Computed values

formula	symmetry	case	functional	remark	electron affinity [eV]
Cs₂In₂As₂O(010) surface	C2/m	film 8.7 angstroms in thickness	AM05	-	2.5
In₂PSb(110) surface	I4̄2d	film 6.6 angstroms in thickness	PBEsol	-	4.6
In₃PSb₂(010) surface	Cm	film 20.1 angstroms in thickness	WC	-	4.2
VSn₂S₂Se₄	Cm	2D sheet, 1 layer thick	HSE06+D3(BJ)	doubtful	5.6